Formula  Case  Theory  Remark  Result
Ru-on-Ru(0001) ALD (thermal, first reactant Ru(cod)(CO)3, second reactant NH3)  doses: 10 Pa for 2 s then 100 Pa for 10 s, with 5 s purges, cod: 1,5-cyclooctadiene  a mean-field microkinetic model on optB88-vdW//rev-vdW-DF2 (worse than guessing on published processes)  this model missed its lab check; the model has no sink for the precursor's carbon, so any that stays limits growth; no growth of Ru, with solid C favoured; that may be false, as this functional puts deposition too far uphill  net Ru loading per cycle at T = 100 °C 0.00 atoms/nm²; net Ru loading per cycle at T = 200 °C 0.00 atoms/nm²; net Ru loading per cycle at T = 300 °C 0.00 atoms/nm²
thermal ALD of RuSi on Ru/Si-terminated CsCl-type RuSi(110) from Ru(dmbd)(CO)3, then SiH3N(CH3)2  doses: 10 Pa for 2 s then 100 Pa for 10 s, with 5 s purges, dmbd: 2,3-dimethylbutadiene  a mean-field microkinetic model on rev-vdW-DF2 (worse than guessing on published processes)  this model missed its lab check; growth from the precursor alone may be false; the model has no sink for the precursor's carbon, so any that stays limits growth; no growth of RuSi, with solid C favoured; that may be false, as this functional puts deposition too far uphill; not yet steady  net Ru loading per cycle at T = 100 °C 0.00 atoms/nm²; net Si loading per cycle at T = 100 °C 0.00 atoms/nm²; net Ru loading per cycle at T = 300 °C 0.012 atoms/nm²; net Si loading per cycle at T = 300 °C 0.018 atoms/nm²